Calculations on rhombohedral Sr2AgN [R-3m] with r²SCAN+rVV10 yield an average Bader volume of Sr of 19.7 Å^3, an average Bader volume of Ag of 37.0 Å^3 and an average Bader volume of N of 21.6 Å^3. With r²SCAN, we obtain for orthorhombic Sc3CuZn2 [Cmmm] an average Bader volume of Sc of 12.0 Å^3, an average Bader volume of Cu of 23.8 Å^3 and an average Bader volume of Zn of 23.9 Å^3.